ωB97X-D3(BJ) predicts that gaseous GaH2Me⁺ (doublet, cation of: dihydrido(methyl)gallium) has a Hirshfeld charge on the Ga atom of 0.74 e, a Hirshfeld charge on each lone H on the central Ga of -0.02 e, a Hirshfeld charge on the methyl ligand of 0.30 e, a Hirshfeld spin population on the Ga atom of 0.20, a Hirshfeld spin population on each lone H on the central Ga of 0.04 and a Hirshfeld spin population on the methyl ligand of 0.73.
ωB97X-D3(BJ) predicts that gaseous GaCl(NH3)⁻ (doublet, in loosely held pieces, anion of: amminechlorogallium) (remark: the ion is at best metastable) has a Hirshfeld charge on the Ga atom of -0.46 e, a Hirshfeld charge on the Cl atom of -0.48 e, a Hirshfeld spin population on the Ga atom of 0.90 and a Hirshfeld spin population on the Cl atom of 0.06.